DFT results

| Formula | Symmetry | Method | Energy above hull [meV/atom] | Cohesive energy [eV/atom] | Density [g/cm³] | Formation energy with spin-orbit coupling [eV/atom] |
|---|---|---|---|---|---|---|
| BiGa$_2$O$_6$As | C2/c | r2SCAN | 70 | 4.43 | 6.17 | -1.593 |